First-principles data

With PBE, we obtain for AgCa2Ta3O10 (P4/mmm) a volumetric mass density of 6.43 g cm⁻³, an energy relative to competing phases of 142 meV/atom and an energy of cohesion of 6.48 eV/atom.
Calculations on MgCl2 (Pnma, orthorhombic) with PBE yield a volumetric mass density of 2.25 g cm⁻³, an energy relative to competing phases of 22 meV/atom and an energy of cohesion of 3.34 eV/atom. Measurements on MgCl2 (R-3m) find a cohesive energy of 256.9 kcal/mol. Measurements on MgCl2 (hexagonal, R-3m) find a density of 2.325 g/cm³ (observed).